Simulation summary

Compound & Symmetry & Case & Method & Remark & Result \\
\hline
alpha-Sn & Fd-3m & +3% biaxial strain in the (001) plane & WC & - & density of states within about 0.2 eV of the Fermi energy 0.110 states/eV per atom \\
monoclinic HfZr$_{2}$Se$_{3}$Te$_{3}$ & Cm, no. 8 & - & r2SCAN+rVV10 & - & density of states within about 0.2 eV of the Fermi energy 0.149 states/eV per atom \\
W2IrRh & Cmmm & - & r2SCAN meta-GGA & - & density of states within about 0.2 eV of the Fermi energy 0.449 states/eV per atom; avg. Fermi velocity v$_{F}$ 7.026 10⁵ m/s; shear modulus (VRH average) 184.7 GPa; Young's modulus (Voigt–Reuss–Hill average) 469.0 GPa; ν (Hill average) 0.270; polycrystalline longitudinal sound velocity 5.619 km s⁻¹ \\
Zr2WGe2Si4 & C222 & - & HSE06 hybrid DFT & - & density of states within about 0.2 eV of the Fermi energy 0.203 states/eV per atom \\
InGa2NAs2 & Imm2 & - & LAK & - & density of states within about 0.2 eV of the Fermi energy 0.037 states/eV per atom \\
γ''-NbNi$_{3}$ & - & - & HISS & - & density of states within about 0.2 eV of the Fermi energy 0.256 states/eV per atom; avg. Fermi velocity v$_{F}$ 6.415 10⁵ m/s \\
tetragonal Hf$_{2}$PdNi$_{3}$Al$_{2}$ & P$\bar{4}$m2, no. 115 & - & LDA (VWN) & - & density of states within about 0.2 eV of the Fermi energy 0.679 states/eV per atom \\
Ga4PN3 & R3m & - & GGA-PBEsol & - & density of states within about 0.2 eV of the Fermi energy 0.059 states/eV per atom \\
cubic MgZrRu$_{4}$ & F$\bar{4}$3m, no. 216 & +1% biaxial strain in the (001) plane & GGA-PBEsol & - & density of states within about 0.2 eV of the Fermi energy 1.146 states/eV per atom; strain-induced change in total energy 1.376 meV/atom; direction-averaged in-plane stress σ$_{ip}$ (positive for tension) 1.451 GPa \\
tetragonal Zr$_{2}$PdCu$_{3}$In$_{2}$ & P$\bar{4}$m2, no. 115 & - & HSE06 hybrid DFT & - & density of states within about 0.2 eV of the Fermi energy 0.198 states/eV per atom \\
trigonal Y$_{3}$AsTe$_{2}$ & P$\bar{3}$m1, no. 164 & -0.75% biaxial strain in the (0001) plane & r2SCAN+SOC & - & density of states within about 0.2 eV of the Fermi energy 0.446 states/eV per atom; strain-induced change in total energy 0.970 meV/atom; direction-averaged in-plane stress σ$_{ip}$ (positive for tension) -0.765 GPa \\
orthorhombic HfZrTi$_{2}$N$_{4}$ & Cmmm, no. 65 & - & HISS & doubtful: the k-mesh, or the interpolation on it, may be too coarse & density of states within about 0.2 eV of the Fermi energy 0.308 states/eV per atom \\
rhombohedral InSn$_{2}$Sb & R3m, no. 160 & - & HSE06 hybrid DFT & - & density of states within about 0.2 eV of the Fermi energy 0.416 states/eV per atom; avg. Fermi velocity v$_{F}$ 10.57 10⁵ m/s \\
FeNbF6 & Fm-3m & +1% biaxial strain in the (001) plane & r2SCAN meta-GGA & doubtful: the cells may be in different spin or electronic states, so their differences needn't come from the stated change & density of states within about 0.2 eV of the Fermi energy 0.587 states/eV per atom; largest local magnetic moment (spin contribution) 3.565 μB; strain-induced change in total energy -9.405 meV/atom; direction-averaged in-plane stress σ$_{ip}$ (positive for tension) 0.312 GPa \\
hexagonal V$_{4}$ZnC$_{2}$S & P$\bar{6}$m2, no. 187 & - & SG4 & - & density of states within about 0.2 eV of the Fermi energy 0.679 states/eV per atom \\
tetragonal ZnAl$_{3}$ & I4/mmm, no. 139 & - & DFT-LDA & - & density of states within about 0.2 eV of the Fermi energy 0.365 states/eV per atom; avg. Fermi velocity v$_{F}$ 14.37 10⁵ m/s \\